Computed values

* LiCl$_{3}$ (#11): r²SCAN+rVV10 conduction-band effective mass 3.60 m0
* K$_{4}$ZnBi$_{2}$ (#20): r²SCAN+rVV10 conduction-band effective mass 0.18 m0
* C$_{16}$H$_{14}$OS (#7): r²SCAN+rVV10 conduction-band effective mass 5.10 m0
* WO$_{2}$F (#15): r²SCAN+U conduction-band effective mass 0.48 m0
* Cs$_{3}$HS$_{2}$O$_{8}$ (#12): r2SCAN meta-GGA conduction-band effective mass 0.49 m0
* Sm$_{3}$SbO$_{3}$ (#12): r2SCAN meta-GGA conduction-band effective mass 1.80 m0
* CrPSe$_{4}$ (#2): r²SCAN+rVV10 conduction-band effective mass 1.50 m0
* actinium oxyfluoride (#166): r2SCAN meta-GGA conduction-band effective mass 0.40 m0
* Th$_{2}$H$_{2}$SeS$_{2}$ (#166): r²SCAN+rVV10 conduction-band effective mass 0.90 m0
* KGdO$_{2}$ (#166): r2SCAN meta-GGA conduction-band effective mass 0.80 m0
* AgPuBr6 (C2/m): r²SCAN+rVV10 conduction-band effective mass 9.10 m0
* CsCuSc2S4 (Cmcm): r2SCAN meta-GGA conduction-band effective mass 1.10 m0
* C$_{10}$H$_{19}$NO (#4): r²SCAN+rVV10 conduction-band effective mass 2.30 m0
* Ba4H4ICl3 (P4mm): r²SCAN+rVV10 conduction-band effective mass 0.64 m0
* NaLiCO3 (P1): r2SCAN meta-GGA conduction-band effective mass 0.78 m0
* CuFeCm$_{2}$O$_{6}$ (#14): r²SCAN+U conduction-band effective mass 2.10 m0